First-principles data

r2SCAN+U gives monoclinic CuNa2NiO4 in No. 12 a net spin moment of 0.00 μB per atom.

r²SCAN gives tetragonal As2BaCu2 in No. 139 a net spin moment of 0.00 μB per atom.

HSE06 gives orthorhombic AsO4Yb in No. 63 a net spin moment of 0.00 μB per atom.

r2SCAN+U predicts that SrFeO2F in Ima2 has a net spin moment of 0.00 μB per atom.

r²SCAN predicts that hexagonal CaPbPd in No. 189 has a net spin moment of 0.00 μB per atom.

r2SCAN+rVV10 gives NaBeF3 in Pnma a net spin moment of 0.00 μB per atom.

PBE gives cubic Ag2Te in No. 214 a net spin moment of 0.00 μB per atom.

PBE predicts that tetragonal BeEuIr2Si in No. 107 has a net spin moment of 1.40 μB per atom.